DFT results

Crystal, Functional, Distance to the nearest Rh atom (at its lowest site) [Å], Height above the clean surface's outermost atom (at its lowest site) [Å], Bader charge (at its lowest site) [e], Magnitude of its Hirshfeld spin moment (at its lowest site) [μB]
single bismuth atom on the (110) face of rhodium, DFT-PBEsol, 2.78, 1.53, 0.39, 0.00